| Compound | Symmetry | Functional | Mean atomic volume [Å³/atom] |
|---|---|---|---|
| LuSi2TaO8 | I-4 | MACE-MPA-0 (machine-learned potential) | 10.0 |